Calculated properties

Q: What does RPBE give for the HfPd$_4$Au$_4$(110) surface [I4/mmm]?
A: The surface energy γ is 0.77 J/m^2.